First-principles data

| Crystal | Method | Remark | Thermochemical threshold energy at 0 K [eV] |
|---|---|---|---|
| the gas-phase dissociative ionization e⁻ + Co(SiCl3)(CO)3 → Co(SiCl3)(CO)2 + CO⁺ + 2 e⁻ | B2GP-PLYP-D3(BJ)//ωB97X-D3(BJ) | not checked against measurements; the double hybrid and the other functionals disagree; a ground state's spin is unsure | 16.95 |